Calculated properties

Within a collision-limit estimate on ωB97M-V//PBE0-D3(BJ), the gas-phase reaction SiH3I → SiH3 + I (remark: not checked against measurements) is found to have a log10 of an upper bound on the high-pressure rate constant in s⁻¹ at 200 °C of -16.7, a log10 of an upper bound on the high-pressure rate constant in s⁻¹ at 300 °C of -10.9 and a log10 of an upper bound on the high-pressure rate constant in s⁻¹ at 400 °C of -6.9.
Within a collision-limit estimate on ωB97M-V//PBE0-D3(BJ), the gas-phase reaction Sb(CF3)3 → Sb(CF3)2 + CF3 (remark: not checked against measurements) is found to have a log10 of an upper bound on the high-pressure rate constant in s⁻¹ at 200 °C of -5.6, a log10 of an upper bound on the high-pressure rate constant in s⁻¹ at 300 °C of -1.2 and a log10 of an upper bound on the high-pressure rate constant in s⁻¹ at 400 °C of 1.9.
the reaction Mo(OH)* → Mo* + OH* on Si-terminated Mo3Si(110) was studied in optB88-vdW//rev-vdW-DF2 (remark: the same calculation in rev-vdW-DF2 missed its lab check), where its E_TS − E_IS, with the adsorbed reactant as initial state equals 0.70 eV.
Within ωB97M-V with measured sublimation enthalpies, the reaction Ru(PF3)5(g) + 5 N2O(g) → Ru(s) + 5 POF3(g) + 5 N2(g) (remark: this method missed its lab check) is found to have a change in enthalpy on reaction, ΔH, at 298 K of -17.02 eV.